DFT results

Q: What does one-shot HSE06 on r²SCAN+rVV10 orbitals and geometries give for a substrate-free film of 4 cation layers cut parallel to (110) from crystalline TiO2 of the α-PbO2 structure type (Pbcn) (indices for (a, b, c) = (4.5, 5.5, 4.9) Å, 2 HF(ads) per 35 Å² on each side) (remark: not checked against measurements; these methods wrongly put other TiO2 phases below rutile)?
A: The energy relative to the bulk rutile (P42/mnm) phase and free HF at 0 K is -144.9 meV per cation and the energy of the crystal that it was cut from relative to the bulk rutile (P42/mnm) phase is -8.7 meV per cation.